Simulation summary

We ran r2SCAN on LaOsBH in P4/nmm and found that its density is 8.86 g/cm³, its energy above competing phases is 72 meV/atom, its cohesive energy is 5.67 eV/atom and its states at Fermi level is 0.53 per eV per atom.